Calculated properties

We ran HSE12s on a Pd_Se⁰ center in 1T-PdSe₂ (27-atom host supercell) and found that its DOS within ~0.4 eV of EF is 0.305 states/eV per atom.

We ran SG4 on Cs substituting for Ba in Ba2WInO6 (Fm-3m) (1 in 8) and found that its DOS within ~0.4 eV of EF is 0.539 states/eV per atom.